Calculated properties

Crystal  Space group  Case  Method  Remark  Result
Ge2Bi2STe4  R3m  neutral Ge vacancy (next to 3 Te), 36-atom cell  HSE06 hybrid DFT  -  calculated widest gap near the Fermi level 0.626 eV; calculated gap between filled and empty levels 0.000 eV
ZnSr2O2I2  No. 139  two-dimensional structure, N = 3 layers  HSE06+D3  -  ionization energy 6.17 eV
Ir2V  No. 141  (001) surface, 5.8 Å thick  v2-sregTM  -  work function 5.16 eV
PdRh2  No. 139  -  DFT-LDA  -  density of states within about 0.4 eV of the Fermi level 1.637 states/eV per atom
FeIr2Rh  I4/mmm  (100) surface, 7.6 Å film  HSE06 hybrid DFT  doubtful: it includes the strain energy of another functional's geometry  surface energy 2.82 J/m²
AgCuF6  R-3  -  DFT (PBEsol)  -  largest spin moment on one atom 0.613 μB
CuPd3Fe  No. 63  (001) surface, 3.9 Å thick  PBEsol+SOC  -  calculated band gap 0.00 eV
SnNiAuIn  No. 12  (010) surface, 4.1 Å thick  HSE06 hybrid DFT  doubtful: it includes the strain energy of another functional's geometry  surface energy 0.94 J/m²